[MACE-MPA-0 (machine-learned potential)] CsCeO2 [P4/mmm] (remark: doubtful: it relaxed to a cell whose proportions differ from the given one's by over 8%; without LO-TO splitting): highest phonon wavenumber at q = 0 (without LO–TO splitting) = 325 cm-1